crystal; space group; case; method; remark; result
Pt5S2Se3Te5; P3m1; -; MS-PBEl; -; DOS within ~0.4 eV of E_F 0.306 states/eV per atom
Ca2LaSbO6; P21/c; (001) surface, 4.1 Å film; PBEsol; -; theoretical band-gap energy 1.85 eV
RbKCs2As6; Fmm2; -; r2SCAN+D4; -; directionally averaged hole effective mass (harmonic mean) 0.540 mₑ
Zn2CdSe2Te; Cm; S replacing Se (SSe) (next to 4 Zn), 1 out of 12; HSE06; -; "theoretical largest energy gap near the Fermi level 1.790 eV; theoretical occupied-unoccupied gap 1.790 eV"
Al2Cu2PtPd3; Fmm2; -; r2SCAN; -; "crystallographic density D_x 10.60 g/cm3; avg. NN distance r_NN 2.610 Å; lattice parameter a 5.794 Å; b 6.601 Å; c-axis length 11.40 Å; average nearest-neighbor distance around Pt (CN = 12) 2.702 Å"
Ta3Mo5; Im-3m; neutral Ta-on-Mo antisite (next to 8 Mo), 32-atom cell; HSE06; -; DOS within ~0.4 eV of E_F 0.506 states/eV per atom
RuMn3S6; R-3; -; r2SCAN; not the ground state; "DOS within ~0.4 eV of E_F 0.426 states/eV per atom; spin polarization near E_F 86.77 %; highest spin magnetic moment among all atomic sites 3.921 Bohr magnetons"
MoW6; Fmmm; (001) facet, film thickness 15.6 Å; HSE06; -; theoretical band-gap energy 0.00 eV